{"compound": "(11-20)-oriented SrAl2 surface", "space_group": "P6/mmm", "system": "d_slab = 11.6 Å", "method": "DFT-PBEsol", "mean distance to the nearest neighbour [Å]": 2.900, "distance between the film's outermost nuclei [Å]": 9.679, "shortest distance between two atoms [Å]": 2.629}
{"compound": "(110)-oriented cubic ZnO2 surface", "system": "d_slab = 5.2 Å", "method": "DFT-HSE06", "mean distance to the nearest neighbour [Å]": 1.651, "distance between the film's outermost nuclei [Å]": 4.740, "shortest distance between two atoms [Å]": 1.446}